First-principles data

V_O near the interface of HfO2/SiO2 on Si0.75Ge0.25(001) pseudomorphically strained to Si, 0.3 Å into the Si0.75Ge0.25 from interface 1, the upper (001) face of Si0.75Ge0.25 against SiO2, total charge 0, reaction: Si-Si + H2 → Si-H + H-Si by RPBE (remark: one path at one site in one model; not checked against measurements) -> initial-state energy relative to the isolated neutral site and gas-phase H2 0.01 eV, ETS relative to neutral site + H2(g) 2.43 eV, final-state energy relative to the isolated neutral site and gas-phase H2 0.96 eV